Simulation summary

## CSe2 [No. 136]
rev-vdW-DF2 results
volume: 30.5 Å³ per atom

## BaCaPt [No. 129]
SOGGA results
calculated band gap: 0.00 eV

## CrFe2Ni5 [No. 139], (001) biaxial strain, ε = -1%
SevenNet-0 (machine-learned potential) results
energy relative to the unstrained cell: 1.111 meV/atom
mean in-plane stress, positive in tension: -1.657 GPa

## SrLaAgZn [No. 6]
PET-MAD-S 1.6 (machine-learned potential) results
remark: doubtful: it relaxed to a cell whose proportions differ from the given one's by over 8%
volume: 29.2 Å³ per atom

## Cu2Cr3VS8 [R-3m]
r²SCAN results
density of states within about 0.4 eV of the Fermi level: 0.438 states/eV per atom
spin polarisation near the Fermi level: 72.90 %
shear modulus (Hill average): 28.96 GPa
Young's modulus (Hill average): 79.09 GPa
elastic constant C11: 152.9 GPa
elastic constant C12: 75.27 GPa

## VHfCN [No. 160]
PET-MAD-S 1.6 (machine-learned potential) results
shear modulus (Hill average): 161.6 GPa
Young's modulus (Hill average): 399.8 GPa
elastic constant C11: 465.1 GPa
elastic constant C12: 159.8 GPa
elastic constant C13: 149.9 GPa
elastic constant C33: 436.1 GPa

## Ti3W3Al2C4 [No. 156], +1.6% uniaxial strain parallel to [0001]
LDA results
density of states within about 0.4 eV of the Fermi level: 0.380 states/eV per atom
energy relative to the unstrained cell: 3.012 meV/atom
uniaxial stress, positive in tension: 5.152 GPa

## MnBeSe2 [No. 115], parallel spins
PBEsol+U results
net moment: 1.25 μB per atom

## C4Te6 [No. 14]
HSE06+D3(BJ) results
calculated smallest direct gap: 0.943 eV
median energy of the optical transitions: 2.917 eV

## W3Mo2N5 [Cm], +0.5% biaxial strain in the (001) plane
r²SCAN results
volume: 10.3 Å³ per atom

## Cs4Li2PBi [No. 38]
WC results
mean electron mass: 0.17 electron masses

## PbZn4S3Se2 [No. 107]
WC results
calculated band gap: 0.00 eV